{"compound": "TaWGeSi3", "space_group": "P4mm", "system": "Nb substituting for W, 1 in 4", "method": "optB88-vdW", "remark": "doubtful: it includes the strain energy of another functional's geometry", "energy of substitution [eV]": -0.73}
{"compound": "rhombohedral ordered Ga0.625Al0.375As", "space_group": "R3m", "system": "Be_{Al} defect (site 2 of 3), site fraction 1/9", "method": "PBEsol+D3", "remark": "doubtful: it includes the strain energy of another functional's geometry", "energy of substitution [eV]": 0.97}
{"compound": "orthorhombic Zr3Ni4Si4", "space_group": "Immm", "system": "Ti_{Zr} defect (12-fold site), site fraction 1/9", "method": "LDA", "remark": "doubtful: it includes the strain energy of another functional's geometry", "energy of substitution [eV]": 0.42}
{"compound": "TaOCl2Br", "space_group": "C2/m", "system": "Te substituting for Cl (2-fold site), 1 in 12", "method": "r2SCAN+D3(BJ)", "energy of substitution [eV]": 2.90}
{"compound": "cubic AgBC4N4", "space_group": "P-43m", "system": "Ga_{N} defect, site fraction 1/16", "method": "SevenNet-0 (machine-learned potential)", "energy of substitution [eV]": 2.54}
{"compound": "cubic ordered Mg0.75Zn0.25O", "space_group": "P-43m", "system": "P_{O} defect, site fraction 1/16", "method": "MACE-MPA-0 (machine-learned potential)", "energy of substitution [eV]": 6.29}
{"compound": "A15 Cr3Pt", "space_group": "Pm-3n", "system": "Sn substituting for Pt, 1 in 8", "method": "rev-vdW-DF2", "remark": "doubtful: it includes the strain energy of another functional's geometry", "energy of substitution [eV]": 1.70}
{"compound": "triclinic BaCuBiTe3", "space_group": "P-1", "system": "Sb_{Bi} defect, site fraction 1/6", "method": "HSE", "remark": "doubtful: it includes the strain energy of another functional's geometry", "energy of substitution [eV]": 0.42}
{"compound": "Ag2Zn5Al", "space_group": "I4/mmm", "system": "In substituting for Zn (next to 4 Ag, 2 Al and 6 Zn), 1 in 20", "method": "r2SCAN+SOC", "remark": "doubtful: it includes the strain energy of another functional's geometry", "energy of substitution [eV]": 0.50}
{"compound": "rhombohedral La3PbC", "space_group": "R-3m", "system": "Al_{Pb} defect, site fraction 1/7", "method": "r²SCAN", "energy of substitution [eV]": 1.31}
{"compound": "monoclinic Y5TiN6", "space_group": "C2/m", "system": "O_{N} defect (site 1 of 2), site fraction 1/18", "method": "HSE", "energy of substitution [eV]": -2.74}
{"compound": "Zr3Ga5", "space_group": "Cmcm", "system": "Na substituting for Zr (9-fold site), 1 in 12", "method": "r²SCAN", "energy of substitution [eV]": 2.36}
{"compound": "orthorhombic La4Pt3Zn", "space_group": "Pmm2", "system": "Hg_{Zn} defect, site fraction 1/4", "method": "PET-OMAD-S (machine-learned potential)", "energy of substitution [eV]": -0.45}
{"compound": "hexagonal Co3Si", "space_group": "P63/mmc", "system": "Mg_{Co} defect, site fraction 1/18", "method": "r2SCAN+rVV10", "energy of substitution [eV]": 0.93}
{"compound": "SrPd2GaSi", "space_group": "P4/nmm", "system": "Sb substituting for Si, 1 in 8", "method": "PET-OMat-S (machine-learned potential)", "energy of substitution [eV]": -0.05}
{"compound": "Ag2PO4", "space_group": "Fddd", "system": "S substituting for P, 1 in 6", "method": "r²SCAN", "remark": "doubtful: it includes the strain energy of another functional's geometry", "energy of substitution [eV]": 2.57}
{"compound": "trigonal NbW3Mo2C3", "space_group": "P3m1", "system": "vanadium at the Nb position, site fraction 1/4", "method": "MACE-MPA-0 (machine-learned potential)", "energy of substitution [eV]": -0.05}
{"compound": "cubic Rb2MgCdF6", "space_group": "Fm-3m", "system": "Zn_{Cd} defect, site fraction 1/4", "method": "HSE", "energy of substitution [eV]": -0.37}
{"compound": "monoclinic TiSn3S4Te4", "space_group": "C2", "system": "Bi_{Sn} defect (next to 2 S and 4 Te), site fraction 1/6", "method": "r²SCAN", "energy of substitution [eV]": 0.20}
{"compound": "Zr3AlC2 MAX phase", "space_group": "P63/mmc", "system": "Mg_{Al} defect, site fraction 1/6", "method": "MACE-MPA-0 (machine-learned potential)", "energy of substitution [eV]": 0.92}
{"compound": "trigonal Mg3ZnSi2O8", "space_group": "P-3m1", "system": "In_{Si} defect, site fraction 1/6", "method": "PBEsol+D3", "remark": "doubtful: it includes the strain energy of another functional's geometry", "energy of substitution [eV]": 6.98}
{"compound": "delta-Pd2Al3", "system": "Ta_{Al} defect (6-fold site), site fraction 1/27", "method": "HSE", "remark": "doubtful: it includes the strain energy of another functional's geometry", "energy of substitution [eV]": 2.65}
{"compound": "AlB2-type ScB2", "space_group": "P6/mmm", "system": "Sr substituting for Sc, 1 in 8", "method": "GGA-PBEsol", "energy of substitution [eV]": 4.78}
{"compound": "trigonal Sn5Ge7", "space_group": "P3", "system": "Ga_{Sn} defect (next to 1 Ge and 3 Sn), site fraction 1/15", "method": "LDA", "remark": "doubtful: it includes the strain energy of another functional's geometry", "energy of substitution [eV]": -0.11}